Simulation summary

Q: What does transition-state theory on r²SCAN+rVV10 (no better than guessing on published processes) give for the initial uptake of (ethylcyclopentadienyl)(pyrrolyl)ruthenium with no inhibitor on clean Ru(0001) slab relative to AlN(0001) with NH3 on one quarter of the topmost Al atoms and NH2 on all the others (precursor pressure at the surface 10 Pa) (remark: this method missed its lab check on sticking probabilities; first steps on ideal surfaces, not a film's selectivity; this approach missed its lab check on selectivity; uptake on AlN may be too high; uptake on Ru(0001) may be too high)?
A: The log10 of the uptake rate on Ru(0001) over that on AlN (150 °C) is 21.9, the log10 of the uptake rate on Ru(0001) over that on AlN (250 °C) is 18.6 and the log10 of the uptake rate on Ru(0001) over that on AlN (350 °C) is 16.2.